rev-vdW-DF2 run on Ag2PdY3 in P4/mmm finished: density of states within about 0.2 eV of the Fermi level = 0.730 states/eV per atom